reaction Ir(acac)(CO)2* → Ir(acac)(CO)* + CO* on Ir(211) precovered with 7.7 CO per nm², 1.82 nm² cell, acac: acetylacetonate by rev-vdW-DF2 (remark: this method missed its lab check on clean surfaces' barriers; an adsorbed state may be short-lived; it may split as it lands) -> E_TS − E_IS, with the adsorbed reactant as initial state 0.10 eV
reaction Ru(C2H5)Cp(CO)2* → Ru(C2H5)(CO)2* + (Cp)* on Ru(0001) precovered with 7.5 CO per nm², periodic surface cell of 1.59 square nanometres by r2SCAN+rVV10//rev-vdW-DF2 (remark: the same calculation in rev-vdW-DF2 missed its lab check on clean surfaces' barriers; DFT didn't follow the whole path) -> E_TS − E_IS, with the adsorbed reactant as initial state 1.50 eV, energy of the activated complex relative to the reactant in the gas phase -1.42 eV
RhH(CO)4(ads) → Rh(CO)4(ads) + H(ads) on Rh(111) at a CO precoverage of 6.0 nm⁻², periodic surface cell of 1.01 square nanometres by rev-vdW-DF2 (remark: this method missed its lab check on clean surfaces' barriers; a ligand is bound by another atom than usual; an adsorbed state may be short-lived; it may split as it lands; the layer rearranges into a higher form than its reference, and a lower one may exist) -> E_TS − E_IS, with the adsorbed reactant as initial state 0.21 eV
Al(C2H5)2F* → Al(C2H5)2* + F* on the Al-terminated Ni2Al3(10-11) surface by rev-vdW-DF2 (remark: this method missed its lab check) -> E_TS − E_IS, with the adsorbed reactant as initial state 0.55 eV, energy of the activated complex relative to the reactant in the gas phase -1.34 eV
Al(CH3)Cl2* → Al(CH3)Cl* + Cl* on θ-CuAl2(101) (Al/Cu-terminated) by optB88-vdW//rev-vdW-DF2 (remark: the same calculation in rev-vdW-DF2 missed its lab check; the top lies below the separated reactants or products) -> E_TS − E_IS, with the adsorbed reactant as initial state 0.06 eV, energy of the activated complex relative to the reactant in the gas phase -1.38 eV
SiH2I2* dissociating into SiHI2* and H* on Ru/Si-terminated RuSi (CsCl type) (110) precovered with 3.1 PF3 per square nanometre, periodic surface cell of 0.97 square nanometres by optB88-vdW//rev-vdW-DF2 (remark: the same calculation in rev-vdW-DF2 missed its lab check on clean surfaces' barriers; it may split as it lands) -> E_TS − E_IS, with the adsorbed reactant as initial state 0.05 eV
the reaction Ta(N(CH3)2)4(NH2)* → Ta(N(CH3)2)3(NH2)* + N(CH3)2* on N-terminated ε-TaN(10-11) by RPBE//rev-vdW-DF2 -> E_TS − E_IS, with the adsorbed reactant as initial state 0.12 eV
the reaction SiH4* → SiH3* + H* on Si-terminated tetragonal MoSi2(112) precovered with 3.6 (Cp) per nm², 1.65 nm² cell by optB88-vdW//rev-vdW-DF2 (remark: the same calculation in rev-vdW-DF2 missed its lab check on clean surfaces' barriers; the barrier may be too high, as the path starts above the reactants' lowest state; the layer rearranges into a higher form than its reference, and a lower one may exist; the search may have missed a lower arrangement of the layer) -> E_TS − E_IS, with the adsorbed reactant as initial state 1.12 eV, energy of the activated complex relative to the reactant in the gas phase 0.82 eV
bond-breaking step that turns adsorbed Hf(NH3)F into adsorbed Hf(NH3) plus fluorine adatom on Hf/N-terminated HfN(100) by RPBE//rev-vdW-DF2 -> E_TS − E_IS, with the adsorbed reactant as initial state 1.02 eV
reaction MoH2(EtCp)2* → MoH(EtCp)2* + H* on Mo(110) precovered with 9.1 H per nm², periodic surface cell of 1.75 square nanometres by r2SCAN+rVV10//rev-vdW-DF2 (remark: the same calculation in rev-vdW-DF2 missed its lab check on clean surfaces' barriers; an adsorbate's ring lies on the surface, and has nearly left its metal) -> E_TS − E_IS, with the adsorbed reactant as initial state 0.27 eV
reaction Ti(N(CH3)2)Cl* → TiCl* + N(CH3)2* on N/Ti-terminated TiN(100) by r2SCAN+rVV10//rev-vdW-DF2 (remark: the same calculation in rev-vdW-DF2 missed its lab check; an earlier saddle may be higher) -> E_TS − E_IS, with the adsorbed reactant as initial state 1.80 eV
Al(C2H5)3(ads) → Al(C2H5)2(ads) + C2H5(ads) on the Al-terminated (110) surface of Al3Ta at a N(CH3)2 precoverage of 2.9 nm⁻², periodic surface cell of 1.4 square nanometres by rev-vdW-DF2 (remark: this method missed its lab check on clean surfaces' barriers; it may split as it lands; the layer rearranges into a higher form than its reference, and a lower one may exist) -> E_TS − E_IS, with the adsorbed reactant as initial state 0.17 eV
the reaction Si(CH3)2(N(C(CH3)(NCH(CH3)2))(CH(CH3)2))* → iPr-amd* + Si(CH3)2* on Co(0001), iPr-amd: N,N'-diisopropylacetamidinate by r2SCAN+rVV10//rev-vdW-DF2 (remark: the same calculation in rev-vdW-DF2 missed its lab check; its magnetic state may differ from rev-vdW-DF2's) -> E_TS − E_IS, with the adsorbed reactant as initial state 0.69 eV
reaction Ni(Me-amd)2* → Ni(CH3NC(CH3)NCH2)(Me-amd)* + H* on Ni/Si-terminated NiSi(111) precovered with 2.6 H per nm², 1.54 nm² cell, Me-amd: N,N'-dimethylacetamidinate by rev-vdW-DF2 (remark: this method missed its lab check on clean surfaces' barriers) -> E_TS − E_IS, with the adsorbed reactant as initial state 1.03 eV, energy of the activated complex relative to the reactant in the gas phase -3.48 eV, ΔE_TS relative to the clean surface (gas-phase reference for both) -0.01 eV
SiClCH3(a) → CH3(a) + SiCl(a), CoSi2(110), Co/Si termination by optB88-vdW//rev-vdW-DF2 (remark: the same calculation in rev-vdW-DF2 missed its lab check) -> E_TS − E_IS, with the adsorbed reactant as initial state 1.02 eV
cyclo[C(CH)CHCHCHCH](ads) → cyclo[C(C)CHCHCHCH](ads) + H(ads) on Si-terminated HfSi(210) (axis convention b < c < a) by optB88-vdW//rev-vdW-DF2 (remark: the same calculation in rev-vdW-DF2 missed its lab check) -> E_TS − E_IS, with the adsorbed reactant as initial state 0.83 eV